DFT results

Mg2ScV [Pmmm], spins ferromagnetic / DFT (PBEsol) / magnetic moment: 0.74 μB per atom
Mo3IrO8 [R-3], -0.8% biaxial strain in the (0001) plane / HSE06 hybrid DFT / magnetic moment: 0.42 μB per atom
V4GaTe8 [F-43m] / LDA (VWN) / magnetic moment: 0.47 μB per atom
V4HgO10 [C2/m] / PBE+U / magnetic moment: 0.07 μB per atom